DFT results

a bilayer of boron phosphide on WSSe (S-W-Se from the bottom) midway between AbA Bc and AbA Ca stacking (stacking listed bottom to top, anions in uppercase, layers strained to a common in-plane lattice constant) was studied in optB86b-vdW (remark: not checked against measurements; sensitive to the choice of valence shells), where its energy difference from the AbA Bc stacking equals 30.83 meV per unit cell and its interlayer distance between facing atomic planes equals 3.555 Å.